Calculated properties

Within r2SCAN, Ti$_8$Ir$_2$Ga in C2/m, no. 12 is found to have a volume of 15.9 Å³/atom.